Simulation summary

r2SCAN meta-GGA run on ScAl3Ge3 (R-3) finished: density of electronic states at ε_F = 0.16 per eV per atom
r2SCAN meta-GGA run on Y₂MgIr₂ (No. 71) finished: volume-specific absorption cross-section σ_abs/V of a small sphere in H₂O (400–700 nm) = 15 μm²/μm³, volume-specific absorption cross-section σ_abs/V of a small sphere in H₂O (700–1350 nm) = 6.1 μm²/μm³